Computed values

At the r2SCAN+D3(BJ) level, W₃S₂Se₄ (No. 156) (+1.5% uniaxial strain along [11-20], other dimensions held) shows an average electron effective mass of 0.40 m_e. According to HSE06, AgK₅O₂Se (No. 123) (+1% uniaxial strain along [001]) has an average electron effective mass of 0.57 m_e.